{"compound": "interstitial H in a-InGaZnO4 at a reduced density of 4.75 g/cm³", "system": "168-atom supercell, sample 3", "method": "HSE06 (relaxed in HSE06) + transition-state theory with r2SCAN prefactors", "remark": "a learned potential made the glass; the activation energy is too high, to judge by measurements", "log10(D [cm²/s]) (q = +1, T = 100 °C)": -23.4, "log10(D [cm²/s]) (q = +1, T = 200 °C)": -18.8, "log10(D [cm²/s]) (q = +1, T = 300 °C)": -15.7, "log10(D [cm²/s]) (q = +1, T = 400 °C)": -13.6}
{"compound": "wurtzite Al0.67Sc0.33N with P on 2.08% of the anion sites", "system": "stress-free, one quasi-random Al32Sc16PN47 cell", "method": "r2SCAN+rVV10", "density [g/cm³]": 3.372, "effective polar phonon frequency perpendicular to c [1/cm]": 604, "effective polar phonon frequency (∥ c) [1/cm]": 481}